Calculated properties

According to r²SCAN, hcp Ru(11-20) roughened by 0.5 monolayer of its own atoms on random lattice sites (averaged over 2 independent structures, in-plane cell area 80 Å²) (remark: not checked against measurements) has a fraction of reflected electrons that keep their in-plane wavevector of 0.46 and a fraction of electrons reflected into another band of 0.55.